NbNi6Zn in P4/mmm; r2SCAN; CIE L* 85; redness (a*) 3; CIELAB b* (+ yellow, − blue) 3; CIE 1976 a,b chroma 4
rhombohedral Ta2V3Ru in R-3m, rhombohedral; r2SCAN; formation enthalpy -0.32 eV atom⁻¹
La3Pd4Ge2Si2 in Immm; r2SCAN; EFG V_zz (Ge) -0.88 ×10²¹ V/m²; electric field gradient asymmetry η at the germanium nucleus 0.36; Ge quadrupolar coupling magnitude 4.16 MHz; max. NQR freq. (Ge) 0.686 MHz; EFG V_zz (Si) 1.43 ×10²¹ V/m²; electric field gradient asymmetry η at the silicon nucleus 0.94
tetragonal Cs4VPo4 in P42/nmc, tetragonal; r²SCAN+rVV10; shortest V–Po distance 2.66 Å; shortest Cs–Po distance 3.94 Å